DFT-PBE run on cubic mercury (001) surface (space group Im-3m, no. 229), 9.4 Å slab finished: mean distance to the nearest neighbour = 3.521 Å, distance between the film's outermost nuclei = 8.947 Å, shortest distance between two atoms = 3.519 Å
r²SCAN+D3(BJ) run on monoclinic In3Se2S (space group Cm, no. 8), free-standing 2D crystal, 2 layers thick finished: mean distance to the nearest neighbour = 2.594 Å, height between the outermost atoms = 13.77 Å, mean spacing of the layers = 8.372 Å
DFT-PBEsol run on monoclinic ordered Ga0.5Al0.5Sb (010) surface (space group Cm, no. 8), 11.0 Å slab finished: mean distance to the nearest neighbour = 2.788 Å, distance between the film's outermost nuclei = 9.159 Å, shortest distance between two atoms = 2.746 Å
DFT-PBE run on delafossite copper indium oxide (10-10) surface, 5.8 Å slab finished: mean distance to the nearest neighbour = 1.890 Å, distance between the film's outermost nuclei = 5.685 Å, shortest distance between two atoms = 1.761 Å
DFT-PBEsol run on Na3As-type rubidium antimonide (0001) surface, 16.7 Å slab finished: mean distance to the nearest neighbour = 3.671 Å, distance between the film's outermost nuclei = 14.83 Å, shortest distance between two atoms = 3.629 Å
DFT-PBE run on body-centered tetragonal indium (001) surface, 13.7 Å slab finished: mean distance to the nearest neighbour = 3.340 Å, distance between the film's outermost nuclei = 11.56 Å, shortest distance between two atoms = 3.326 Å
DFT-PBE run on PtCuAl4 (space group I422), (100) surface, 12.3 Å film finished: mean distance to the nearest neighbour = 2.537 Å, distance between the film's outermost nuclei = 10.80 Å, shortest distance between two atoms = 2.483 Å
DFT-PBEsol run on trigonal ordered Mg0.75Hg0.25S0.25Te0.75 (11-20) surface (space group P3m1, no. 156), 6.7 Å slab finished: mean distance to the nearest neighbour = 2.617 Å, distance between the film's outermost nuclei = 5.107 Å, shortest distance between two atoms = 2.360 Å
DFT-PBEsol run on monoclinic TiPdSi2 (010) surface (space group P21/m, no. 11), 7.0 Å slab finished: mean distance to the nearest neighbour = 2.414 Å, distance between the film's outermost nuclei = 5.659 Å, shortest distance between two atoms = 2.315 Å
DFT-PBEsol run on orthorhombic Ru2CoAl3 (100) surface (space group Cmmm, no. 65), 8.3 Å slab finished: mean distance to the nearest neighbour = 2.509 Å, distance between the film's outermost nuclei = 6.283 Å, shortest distance between two atoms = 2.476 Å
DFT-PBE run on trigonal ordered Sc0.5In0.25Al0.25N (11-20) surface (space group P3m1, no. 156), 3.5 Å slab finished: mean distance to the nearest neighbour = 1.943 Å, distance between the film's outermost nuclei = 2.166 Å, shortest distance between two atoms = 1.815 Å
DFT-PBE run on alpha-zirconium monosilicide (010) surface, 3.8 Å slab finished: mean distance to the nearest neighbour = 2.569 Å, distance between the film's outermost nuclei = 2.080 Å, shortest distance between two atoms = 2.412 Å
DFT-PBEsol run on orthorhombic AlB2N2P (100) surface (space group Imm2, no. 44), 6.7 Å slab finished: mean distance to the nearest neighbour = 1.661 Å, distance between the film's outermost nuclei = 6.439 Å, shortest distance between two atoms = 1.512 Å
DFT-PBEsol run on iron monoaluminide, slab model of the (110) surface, roughly 8 Å in thickness, outermost Al sites occupied by Rh finished: mean distance to the nearest neighbour = 2.517 Å, height between the outermost atoms = 7.080 Å, distance from a replaced site to the nearest atom of the rest of the film = 2.531 Å
DFT-PBEsol run on MoPt2-type VPt2 (010) surface (space group Immm, no. 71), 3.8 Å slab finished: mean distance to the nearest neighbour = 2.540 Å, distance between the film's outermost nuclei = 2.403 Å, shortest distance between two atoms = 2.540 Å
DFT-PBE run on trigonal La2YLuO6 (11-20) surface (space group P3m1, no. 156), 3.8 Å slab finished: mean distance to the nearest neighbour = 2.169 Å, distance between the film's outermost nuclei = 2.612 Å, shortest distance between two atoms = 2.113 Å